## [ReO3(C2H4O2)(OH)](aq), distorted trigonal bipyramidal, singlet, ligand bound by 1 carboxyl O, protonated at carboxyl O; ligand, in any protonation state: acetate
ωB97M-V/SMD//B3LYP-D4 with no outer waters results
Wiberg index of the rhenium–carboxyl oxygen bond: 0.13
minimum Re=O Wiberg bond order: 1.51
Re–O(oxo) Wiberg bond order (max.): 1.58
Wiberg bond order of the Re–hydroxide bond: 0.79